Simulation summary

methylated amorphous SiO2 (a model of SiOCH), with 2.8 Si-CH3 and 1.4 OH per nm², reaction OH* + Si(OH)(OtBu)3 → C12H27O4Si* + H2O (Si(OH)(OtBu)3 = tris(tert-butoxy)(hydroxy)silane), 1.45 nm² cell; r2SCAN+rVV10 (remark: one patch of a glass that a learned potential made; the slab may have a lower form); Bader charge of the reacting Si atom at the transition state: 3.36 e; Bader charge of the reacting H atom at the transition state: 0.64 e